First-principles data

compound & space group & case & theory & remark & change in the rigid work of separation per Si atom (from the pure crystal's) [eV] & peak traction (in rigid separation, estimated at r2SCAN's peak opening) [GPa] & relative change in the peak traction (from the pure crystal's, estimated at r2SCAN's peak opening) [%] \\
\hline
Rh & Fm-3m & cleavage through a sheet of Si on Rh sites in the (111) plane, 4.0 Si per nm² or 1 per 4 primitive cells of the plane, neutral cell, cut between atomic planes 2.19 Å apart & RPBE on rescaled r2SCAN geometries & not checked against measurements & -0.29 & 28.7 & -3.6 \\